DFT results

Y2C3N6 (C2/m), (001) in-plane biaxial strain of -2.4%; DD-r2SCANH; calculated minimum direct band gap: 4.379 eV
LuInOSe2 (P4/nmm); DSH; calculated electronic band gap: 1.51 eV
MnCo2Zn (R-3m); r2SCAN (remark: not the ground state; doubtful); density: 8.391 g/cm3; average distance from each atom to its closest neighbor: 2.473 Å; unit-cell edge length a: 4.037 Å; length of lattice vector c: 10.02 Å; average distance from the Co site to its 8 nearest neighbors: 2.483 Å
Y3RuGa3Ge2 (P-62m); PET-MAD-S 1.6 (machine-learned potential); shear modulus (VRH average): 54.94 GPa; E_VRH: 134.8 GPa; elastic constant C11: 128.8 GPa; elastic constant C12: 40.46 GPa; elastic constant C13: 59.29 GPa; elastic constant C33: 182.1 GPa
sudovikovite (platinum diselenide), [1-100], [11-20] shear strain component = +3.38%; LDA; calculated electronic band gap: 0.00 eV [expt.: PtSe2 (1T, P-3m1): band gap = 0.62 eV (film, bilayer, scanning tunneling spectroscopy)]
Mn2Ir2Co2GaSi (P-4m2), (001) in-plane biaxial strain of +1.5%; PBEsol; V/N: 12.4 Å³/atom
CoNiFe6 (Cmmm); r2SCAN; V/N: 11.5 Å³/atom
W3CrB4 (Imm2), +0.75% uniaxial strain along [100]; r2SCAN; maximum first-shell W–neighbour separation r_max: 2.518 Å; mean lateral strain ε_lat: -0.201 %